C18H24N2O4Pd (P-1) by r2SCAN + spin-orbit coupling => valence spin splitting 0.00 meV, valence spin splitting coefficient α 0.00 eV Å, conduction spin splitting 0.00 meV, conduction spin splitting coefficient α 0.00 eV Å